Simulation summary

1. In migration along the N-terminated Cu(111)/TiN(111) coincidence interface, matched at 4:3 surface cells, rotated by 30°, TiN strained by -2.4% and -2.4%: RPBE (remark: the same calculation in r2SCAN missed its lab check; an idealized interface) E_m of the In–vacancy complex on Cu sites, ∥ [-101] 0.65 eV, E_m of the In–vacancy complex on Cu sites, ∥ [1-21] 0.65 eV